First-principles data

anatase titanium dioxide, complex of a nitrogen dopant on an oxygen site and a nitrogen dopant on an oxygen site, charge +1, spin 1/2, about Cs symmetry, nucleus: Ti with 4 O at 1.88 to 1.93 Å and 2 N at 1.93 to 2.09 Å, 2.09 Å from the atom with the most spin by r2SCAN on HSE06 geometries (remark: not checked against measurements; this charge is never the stable one) => e²qQ/h of ⁴⁷Ti 36.8 MHz
rock-salt ZrN in Fm-3m, Ni on Zr's site next to a vacancy of Zr, in the lowest form on its migration path by DFT (PBEsol) (remark: a rival form or path lies close; not checked against measurements) => relaxation volume ΔV<sub>rel</sub> -3.9 Å^3